Calculated properties

Calculations on MnFe₂SiN₄ (C2) with a study of an altermagnet's splitting in HSE06 (with r2SCAN's k-mesh correction) (remark: from a coarse k-mesh) yield an average altermagnetic spin splitting (HSE06) of 0.058 eV. Calculations on TiNi₂Al₅ (P4/mmm) with DFT (r2SCAN) yield a ρ of 4.54 g/cc, a ΔE vs. competing phases of 57 meV/atom, a cohesive energy per atom of 4.51 eV/atom and a density of states at the Fermi level of 0.54 per eV per atom. Calculations on BiUTaO₆ (P1̄) with DFT (r2SCAN) (remark: the magnetic order is undecided) yield a magnetization M of 0.22 Bohr magnetons per atom. Calculations on Sr₂InPaO₆ (I4/m) with DFT-PBE yield a magnetization M of 0.00 Bohr magnetons per atom. With hybrid DFT (HSE06), we obtain for AuCl (Ibam) a calculated Eg^dir of 3.27 eV. With DFT (r2SCAN), we obtain for LaOsIrSi2 (P4/nmm) a magnetization M of 0.00 Bohr magnetons per atom. With DFT (r2SCAN), we obtain for ScV₆Ge₄Sb₂ (P6/mmm) a calculated E_gap of 0.00 eV. With DFT (r2SCAN), we obtain for Eu₂Ta₂O₇Cl₂ (C2/m) a calculated E_gap of 0.38 eV.